| Crystal | Symmetry | Theory | Theoretical E_gap [eV] |
|---|---|---|---|
| Na4O4Si | P-1, No. 2 | HSE06 hybrid DFT | 5.04 |
| Ge4P3H7 | P1 | HSE06 hybrid DFT | 1.39 |